Al diffusion in bulk fcc Cu
functional: r2SCAN
remark: this method missed its lab check
activation energy of diffusion, E_a, with any defect formation energy included: 1.88 eV